Within BLYP, SnCu₂MgTe₄ (space group P-42m, No. 111) (remark: doubtful: the average over energy may be far from the value at the Fermi level itself, and can even change the other way) is found to have a density of states within about 0.4 eV of the Fermi energy of 0.226 states/eV per atom.

Within PBEsol, a Ga substitutional on Ge in Ir₇Sc₄Ge₆ (space group Im-3m, No. 229) (1 out of 12) is found to have a density of states within about 0.4 eV of the Fermi energy of 0.425 states/eV per atom.